Computed values

1. Mg2LaCd3 (space group Amm2): TM near-Fermi-level density of states (DOS, window half-width ≈ 0.4 eV) 0.542 states/eV per atom
2. Y2ZrRh3 (space group P-3m1): r2SCAN near-Fermi-level density of states (DOS, window half-width ≈ 0.4 eV) 0.581 states/eV per atom
3. Sc₅Si₃ (space group P6₃/mcm, #193), Ti_Sc defect (8-fold site), 1 out of 30: HISS near-Fermi-level density of states (DOS, window half-width ≈ 0.4 eV) 0.410 states/eV per atom
4. Sc3AsS2 (space group C2/m): LDA near-Fermi-level density of states (DOS, window half-width ≈ 0.4 eV) 0.467 states/eV per atom